palladium [Fm3̄m], one phosphorus atom captured by a single vacancy, nearest neighbors of P: 8 Pd
functional: r²SCAN
remark: not checked against measurements; run without spin, though r2SCAN would give the crystal moments
vacancy trapping energy of interstitial phosphorus neglecting zero-point energy (positive when trapping is favorable): 0.92 eV
E_b of interstitial P to the vacancy (with ZPE, E_b > 0 for attraction): 0.97 eV

tungsten disilicide [I4/mmm], one P atom captured by the W monovacancy, P coordinated by 7 Si and 1 W
functional: PBEsol on rescaled r2SCAN geometries
remark: not checked against measurements
vacancy trapping energy of interstitial phosphorus neglecting zero-point energy (positive when trapping is favorable): 4.69 eV
E_b(P–vacancy) for interstitial P (positive = bound, incl. r²SCAN ZPE): 4.71 eV